First-principles data

Ga_Ru substitutional defect in amorphous Ru70Ta30, unweighted average over sites; r2SCAN meta-GGA (remark: not checked against measurements; a learned potential made the glass; sites were chosen for an easy hop of the host's atom); solute–vacancy binding energy for an adjacent Ru vacancy (positive = attraction) 0.24 eV; energy barrier for hopping into an adjacent Ru vacancy 0.21 eV
In on Ru's site in amorphous Ru50Zr50, mean over sites; PBEsol on r2SCAN geometries (remark: not checked against measurements; a learned potential made the glass; some hops differ from the host atom's; sites were chosen for an easy hop of the host's atom); solute–vacancy binding energy for an adjacent Ru vacancy (positive = attraction) 0.00 eV
La on Ru's site in amorphous Ru46W28N26, mean over sites; RPBE on r2SCAN geometries (remark: not checked against measurements; a learned potential made the glass; some hops differ from the host atom's; only 1 site gave a value; sites were chosen for an easy hop of the host's atom); solute–vacancy binding energy for an adjacent Ru vacancy (positive = attraction) 2.16 eV
Ga_Ru substitutional defect in amorphous Ru50Ti50, unweighted average over sites; PBEsol on r2SCAN geometries (remark: not checked against measurements; a learned potential made the glass; sites were chosen for an easy hop of the host's atom); solute–vacancy binding energy for an adjacent Ru vacancy (positive = attraction) -0.07 eV; energy barrier for hopping into an adjacent Ru vacancy 0.45 eV
Y_Ru substitutional defect in amorphous Ru50Zr50, unweighted average over sites; RPBE on r2SCAN geometries (remark: not checked against measurements; a learned potential made the glass; some hops differ from the host atom's; only 2 sites gave a value; sites were chosen for an easy hop of the host's atom); solute–vacancy binding energy for an adjacent Ru vacancy (positive = attraction) -0.01 eV
Na_Ru substitutional defect in amorphous Ru70Ta30, unweighted average over sites; PBEsol on r2SCAN geometries (remark: not checked against measurements; a learned potential made the glass; only 1 site gave a value; sites were chosen for an easy hop of the host's atom); solute–vacancy binding energy for an adjacent Ru vacancy (positive = attraction) 0.46 eV; energy barrier for hopping into an adjacent Ru vacancy 0.16 eV